First-principles data

formula, space group, functional, net spin moment [Bohr magnetons per atom]
ZrRe2Pd9, P4/mmm, r²SCAN, 0.5
Cu2VTe3, P21/m, DFT-LDA, 0.2